Calculated properties

With r2SCAN+rVV10, we obtain for tetragonal manganese iron sulfide Mn<sub>4</sub>Fe<sub>3</sub>S<sub>8</sub> (space group No. 119) a largest atomic moment of 3.96 μB, a magnetisation of 0.23 T and a lead of parallel spins over the best other order of -369.3 meV per magnetic atom.
With DFT (r2SCAN), we obtain for GdFe2Si2 (space group I4/mmm) a largest atomic moment of 7.08 μB, a magnetisation of 1.79 T, a size of the spin polarisation at Fermi level of 21 % and a lead of parallel spins over the best other order of 11 meV per magnetic atom.